Simulation summary

We ran HSE06@PBE on W₂Te₃S in Cm, #8 and found that its computed band gap is 1.2 eV. We ran PBEsol on a (010)-oriented CrMoW₂N₄ surface in Cm, #8 (film thickness 7.1 Å) and found that its density of states within about 0.2 eV of the Fermi level is 0.575 states/eV per atom, its spin polarisation near the Fermi level is -6.35 % and its largest spin moment on one atom is 1.178 μB.